Calculated properties

compound & case & functional & remark & result \\
\hline
4H-SiC(0001) slab whose top Si atoms each carry one OH & ordered monolayer of the aminosilane C10H17NSi (O-H* + R-SiMe2(NMe2) → O-SiMe2R* + HNMe2, R = phenyl), coverage 3.05 molecules nm⁻², 2 per surface cell & BEEF-vdW on rev-vdW-DF2 geometries & this kind of calculation missed its lab check; on the hexagonally stacked one of this polytype's two terraces; such changes were mostly too negative; the uncoated slab has two close forms, which differ in work function & coating-induced vacuum level shift without band bending -0.33 eV \\
unmodified RuAl (110) surface & ordered monolayer of the carboxylic acid C12H22O2 (R-COOH → RCOO* + ½ H2, R = undec-10-enyl), coverage 5.32 molecules nm⁻², 2 per surface cell & optB88-vdW on rev-vdW-DF2 geometries & this kind of calculation missed its lab check; r2SCAN+rVV10's magnetism here may be an artefact; such changes were mostly too negative; noisy by about 0.05 eV & ΔWF upon coating -1.15 eV \\
unmodified GaN (10-10) surface & ordered monolayer of the phosphonic acid C2H7O3P (R-PO(OH)2 → RPO3H* + H*, R = ethyl, H* on a surface anion), coverage 3.04 molecules nm⁻², 1 per surface cell & BEEF-vdW on rev-vdW-DF2 geometries & this kind of calculation missed its lab check; such changes were mostly too negative; protons moved, so the layer isn't quite the equation's product & coating-induced vacuum level shift without band bending 0.52 eV \\
clean rutile SnO2(110) slab & ordered monolayer of the sulfonic acid C8H18O3S (R-SO3H → RSO3* + H*, R = octyl, H* on a surface anion), coverage 4.66 molecules nm⁻², 2 per surface cell & r²SCAN+rVV10 on rev-vdW-DF2 geometries & this kind of calculation missed its lab check; sensitive to the slab's thickness; such changes were mostly too negative; not every molecule is bonded to the surface & coating-induced vacuum level shift without band bending -0.77 eV \\
unmodified TiC (100) surface & ordered monolayer of the thiol C12H26S (R-SH → RS* + ½ H2, R = dodecyl), coverage 4.29 molecules nm⁻², 2 per surface cell & rev-vdW-DF2 & this kind of calculation missed its lab check; such changes were mostly too negative & ΔWF upon coating -0.82 eV \\
clean Al(111) & ordered monolayer of the thiol C12H10S (R-SH → RS* + ½ H2, R = biphenyl-4-yl), coverage 3.63 molecules nm⁻², 1 per surface cell & rev-vdW-DF2 & this kind of calculation missed its lab check; such changes were mostly too negative; a thicker slab binds a little more weakly & ΔWF upon coating -0.59 eV \\
clean Re(0001) & ordered monolayer of the phosphonic acid C4H11O3P (R-PO(OH)2 → RPO3H* + ½ H2, R = butyl), coverage 4.36 molecules nm⁻², 2 per surface cell & BEEF-vdW on rev-vdW-DF2 geometries & this kind of calculation missed its lab check; such changes were mostly too negative & ΔWF upon coating -2.45 eV \\
clean Cu(100) & ordered monolayer of the phosphonic acid C11H26NO3P (R-PO(OH)2 → RPO3H* + ½ H2, R = 11-aminoundecyl), coverage 4.51 molecules nm⁻², 2 per surface cell & optB88-vdW on rev-vdW-DF2 geometries & this kind of calculation missed its lab check; such changes were mostly too negative; noisy by about 0.05 eV & ΔWF upon coating -0.28 eV \\
clean Co(0001) & ordered monolayer of the alkyne C20H38 (R-C≡CH → RCC* + ½ H2, R = octadecyl), coverage 4.76 molecules nm⁻², 1 per surface cell & optB88-vdW on rev-vdW-DF2 geometries & this kind of calculation missed its lab check; such changes were mostly too negative; noisy by about 0.05 eV & ΔWF upon coating -1.33 eV \\
clean Ta(110) & ordered monolayer of the phosphonic acid C2H7O3P (R-PO(OH)2 → RPO3H* + ½ H2, R = ethyl), coverage 4.35 molecules nm⁻², 1 per surface cell & r²SCAN+rVV10 on rev-vdW-DF2 geometries & this kind of calculation missed its lab check; such changes were mostly too negative & ΔWF upon coating -2.77 eV \\
bare tetragonal SrTiO3(001), TiO2-ended & ordered monolayer of the carboxylic acid C19H38O2 (R-COOH → RCOO* + H*, R = octadecyl, H* on a surface anion), 4.95 molecules per nm², 3 per cell & optB88-vdW on rev-vdW-DF2 geometries & this kind of calculation missed its lab check; such changes were mostly too negative & coating-induced vacuum level shift without band bending -0.77 eV \\
unmodified MgO (100) surface & ordered monolayer of the amine C6H7N (R-NH2 → RNH2*, R = phenyl), coverage 3.79 molecules nm⁻², 2 per surface cell & rev-vdW-DF2 & this kind of calculation missed its lab check; such changes were mostly too negative & coating-induced vacuum level shift without band bending -0.54 eV \\
bare Rh(111) & ordered monolayer of the thiol C11H24OS (R-SH → RS* + ½ H2, R = 11-hydroxyundecyl), 5.36 molecules per nm², 1 per cell & BEEF-vdW on rev-vdW-DF2 geometries & this kind of calculation missed its lab check; such changes were mostly too negative & ΔWF upon coating -2.03 eV \\
clean Ir(111) & ordered monolayer of the amine C18H39N (R-NH2 → RNH2*, R = octadecyl), coverage 4.49 molecules nm⁻², 2 per surface cell & r²SCAN+rVV10 on rev-vdW-DF2 geometries & this kind of calculation missed its lab check; such changes were mostly too negative & ΔWF upon coating -3.49 eV \\
clean rutile TiO2(110) slab & ordered monolayer of the phosphonic acid C7H9O3P (R-PO(OH)2 → RPO3H* + H*, R = benzyl, H* on a surface anion), coverage 5.23 molecules nm⁻², 2 per surface cell & optB88-vdW on rev-vdW-DF2 geometries & this kind of calculation missed its lab check; sensitive to the slab's thickness; such changes were mostly too negative; not every molecule is bonded to the surface; protons moved, so the layer isn't quite the equation's product & coating-induced vacuum level shift without band bending -1.52 eV \\
clean wz-ZnO(10-10) surface & ordered monolayer of the thiol C6H5F9S (R-SH → RS* + H*, R = 1H,1H,2H,2H-perfluorohexyl, H* on a surface anion), coverage 2.98 molecules nm⁻², 1 per surface cell & rev-vdW-DF2 & this kind of calculation missed its lab check; such changes were mostly too negative & coating-induced vacuum level shift without band bending 0.21 eV \\